Calculated properties

| Formula | Symmetry | Case | Method | Remark | Result |
|---|---|---|---|---|---|
| extra Pb atom in OSG (SiCOH) in which one quarter of the bridges are CH₂ | - | Fermi level at mid-gap | r2SCAN+rVV10 on r2SCAN geometries | not checked against measurements; the glass is a bond-switching model; no lower charge was tried | most stable charge state 0.00 e |
| SiC | F-43m | substitutional Ta on the Si site at the C core of the Lomer edge dislocation, Burgers vector 1/2⟨110⟩, line along ⟨110⟩, glide plane (001), core structure: 5/7 ring, one defect per 12.3 Å of line | HSE06 on r2SCAN geometries | not checked against measurements; the crystal between the cell's cores is strongly sheared | most stable charge state (at the core, Fermi level at mid-gap) 1 e; most stable charge state (in the bulk, Fermi level at mid-gap) 1 e; transition level above the bulk valence band (+1/0, at the core) 1.91 eV |